DFT results

We ran r²SCAN on orthorhombic Mg3MnFe2Pt6 [Cmmm] (remark: not the ground state) and found that its net magnetic moment μ is 1.0 μB per atom. We ran LDA+U on SrVF6 [R-3m] (+1% biaxial strain in the (11-20) plane) and found that its net magnetic moment μ is 0.1 μB per atom.